DFT results

AsGeTe₂Ti₂ in P4̄m2, lattice fixed to that of Ti₂SiAsTe₂; rVV10; density of states within about 0.2 eV of the Fermi energy 0.405 states/eV per atom
AlCdNiZr in P6̄m2; LDA; density of states within about 0.2 eV of the Fermi energy 0.452 states/eV per atom
Ti2Ru3PtAl2 in P4/mmm; r2SCAN+SOC; density of states within about 0.2 eV of the Fermi energy 0.225 states/eV per atom
IrPtW₂ in I4/mmm; vdW-DF-cx; density of states within about 0.2 eV of the Fermi energy 0.597 states/eV per atom; Fermi velocity averaged over the Fermi surface 5.167 10⁵ m/s
Co₃Mo in I4/mmm; LDA+SOC; density of states within about 0.2 eV of the Fermi energy 1.198 states/eV per atom; highest spin magnetic moment among all atomic sites 0.707 μB; maximum absolute m_orb over all atomic sites 0.038 μB
AuMgSc₂ in Fm3̄m; r²SCAN; density of states within about 0.2 eV of the Fermi energy 0.632 states/eV per atom; Fermi velocity averaged over the Fermi surface 3.992 10⁵ m/s; free-carrier plasma energy averaged over all directions 3.828 eV; direction-averaged ρλ 12.86 10⁻¹⁶ Ω m²
CaInN in P4/nmm; LDA; density of states within about 0.2 eV of the Fermi energy 0.122 states/eV per atom
PtTa in Cmcm, +1.5% (010) biaxial strain; GGA-PBEsol; density of states within about 0.2 eV of the Fermi energy 0.887 states/eV per atom; Fermi velocity averaged over the Fermi surface 3.417 10⁵ m/s; strain energy Es 8.706 meV/atom; average in-plane normal stress (+ tensile, − compressive) 5.582 GPa
AlCo₂Ga in Fm3̄m; GGA-PBEsol; density of states within about 0.2 eV of the Fermi energy 0.590 states/eV per atom; Fermi velocity averaged over the Fermi surface 2.825 10⁵ m/s; GH 97.20 GPa; Hill-averaged Young's modulus 250.8 GPa; elastic stiffness coefficient c11 273.0 GPa; elastic stiffness coefficient c12 162.2 GPa
antiperovskite InNSc₃ in Pm3̄m, -3% strain along [111], no Poisson relaxation; LDA; density of states within about 0.2 eV of the Fermi energy 0.423 states/eV per atom; strain energy Es 12.37 meV/atom; uniaxial normal stress (compression negative) -7.951 GPa
AlMoV₄ in P4/mmm; GGA-PBEsol; density of states within about 0.2 eV of the Fermi energy 0.806 states/eV per atom; GH 58.19 GPa; Hill-averaged Young's modulus 158.3 GPa; elastic stiffness coefficient c11 301.1 GPa; elastic stiffness coefficient c12 146.2 GPa; elastic stiffness coefficient c13 133.9 GPa
CuNiZn₂ in P4/mmm; GGA-PBEsol; density of states within about 0.2 eV of the Fermi energy 0.391 states/eV per atom; Fermi velocity averaged over the Fermi surface 6.826 10⁵ m/s; free-carrier plasma energy averaged over all directions 7.251 eV; intraband plasma energy for polarisation parallel to the basal plane 6.515 eV; intraband plasma energy for polarisation parallel to the c axis 8.533 eV; direction-averaged ρλ 8.021 10⁻¹⁶ Ω m²
Pb₅Si₃ in Cm, lattice fixed to that of Sn₅Si₃; MS0; density of states within about 0.2 eV of the Fermi energy 0.088 states/eV per atom
HfPtSSe3 in P3m1, at 3 GPa; LDA; density of states within about 0.2 eV of the Fermi energy 0.152 states/eV per atom
HfRh₆Zr in P4/mmm; rev-vdW-DF2; density of states within about 0.2 eV of the Fermi energy 0.853 states/eV per atom
OTi₂ in Pnnm; HSE12s; density of states within about 0.2 eV of the Fermi energy 0.234 states/eV per atom
Cu₃Sn₄ in C2/m, sheared by +3.38% between the [100] and [010] axes; HSE; density of states within about 0.2 eV of the Fermi energy 0.312 states/eV per atom; strain energy Es 1.958 meV/atom; stress in shear 0.952 GPa
FeHgPt₂ in P4/mmm; HSE; density of states within about 0.2 eV of the Fermi energy 0.265 states/eV per atom; spin polarization around the Fermi energy -35.66 %; highest spin magnetic moment among all atomic sites 3.713 μB
CoAl4As4Se in R3m; LDA; density of states within about 0.2 eV of the Fermi energy 0.457 states/eV per atom; spin polarization around the Fermi energy -59.10 %; highest spin magnetic moment among all atomic sites 2.132 μB
alpha-Ti in P6₃/mmc, uniaxial strain ε = -0.5% along [112̄0]; HSE; density of states within about 0.2 eV of the Fermi energy 0.564 states/eV per atom; Fermi velocity averaged over the Fermi surface 4.202 10⁵ m/s; strain energy Es 0.185 meV/atom; uniaxial normal stress (compression negative) -0.750 GPa
In₂SSb in P4/mmm; MS2; density of states within about 0.2 eV of the Fermi energy 0.324 states/eV per atom
Hf4CoSi in I422, on the lattice of Ta4CoSi; LAK; density of states within about 0.2 eV of the Fermi energy 0.768 states/eV per atom
MnTe₂ in P6₃/mmc; r2SCAN+rVV10 (remark: not the ground state); density of states within about 0.2 eV of the Fermi energy 0.408 states/eV per atom; spin polarization around the Fermi energy 35.84 %; highest spin magnetic moment among all atomic sites 3.819 μB; vs experiment: MnTe2 (cubic, Pa-3): ordered moment 5 μB (for Mn, 4.2 K)
Br₂La in R3m, -1.2% (0001) biaxial strain; optB88-vdW (remark: doubtful: the average over energy may be far from the value at the Fermi level itself, and can even change the other way); density of states within about 0.2 eV of the Fermi energy 1.508 states/eV per atom
AlInTa₂ in I4̄m2, lattice fixed to that of Zr₂InAl; HISS+SOC; density of states within about 0.2 eV of the Fermi energy 0.456 states/eV per atom; Fermi velocity averaged over the Fermi surface 3.364 10⁵ m/s
HfIr₂Zn in Fm3̄m; LDA; density of states within about 0.2 eV of the Fermi energy 0.123 states/eV per atom
AlNTi₂ MAX phase, sheared by +3.38% between the [0001] and [112̄0] axes; HSE12s; density of states within about 0.2 eV of the Fermi energy 0.366 states/eV per atom; strain energy Es 6.553 meV/atom; stress in shear 4.866 GPa
CrNb₆ in C2/m; r2SCAN+rVV10; density of states within about 0.2 eV of the Fermi energy 1.202 states/eV per atom
HfInSe₂ in R3̄m; r²SCAN; density of states within about 0.2 eV of the Fermi energy 0.420 states/eV per atom; Fermi velocity averaged over the Fermi surface 5.801 10⁵ m/s; free-carrier plasma energy averaged over all directions 4.051 eV; intraband plasma energy for polarisation parallel to the basal plane 4.814 eV; intraband plasma energy for polarisation parallel to the c axis 1.699 eV; direction-averaged ρλ 20.44 10⁻¹⁶ Ω m²
Au₄LaPd in F4̄3m; TM; density of states within about 0.2 eV of the Fermi energy 0.542 states/eV per atom
BaCuSn₃ in I4mm; LDA; density of states within about 0.2 eV of the Fermi energy 0.291 states/eV per atom
BaLaPd2P2 in P-3m1, at 6 GPa; r²SCAN; density of states within about 0.2 eV of the Fermi energy 0.245 states/eV per atom